DFT results

We ran GGA-PBEsol on Cu2ZnSiO4(010) (space group C2/m, No. 12) (4.2 Å thick film) and found that its E_vac − E_VBM is 4.9 eV.
When a slab cut parallel to the (100) plane of TiGeO4 (roughly 9 angstroms thick, using the ordered phase's crystallographic axes, outermost titanium atoms replaced by hafnium) is calculated with GGA-PBEsol, the E_vac − E_VBM is 6.3 eV.